| crystal | functional | remark | segregation energy relative to the same defect in bulk CuAl2 (negative = favourable) [eV] |
|---|---|---|---|
| diffusion of the pair of substitutional Mg and a vacancy on Al sites along the (112)[1-10] symmetric tilt grain boundary in θ-CuAl2 | RPBE | not checked against measurements; the defect's lowest form includes an antisite, and might come apart | -0.76 |